First-principles data

short-circuited capacitor of tetragonal P4mm PbZr0.5Ti0.5O3(001) with VN(001) electrodes, 17 cation planes thick, ending in (Zr,Ti)O2, ordered alloy, rock-salt VN strained to fit the film, abrupt single-domain model, at the interface that the polarization points toward by r²SCAN+rVV10 (remark: not checked against measurements) → density of atomic contacts across the interface between film-side Zr and electrode-side V 12.6 per nm², shortest Zr(film)–V(electrode) distance 2.90 angstrom, average Zr–V contact length (Zr in the film, V in the electrode) 2.90 angstrom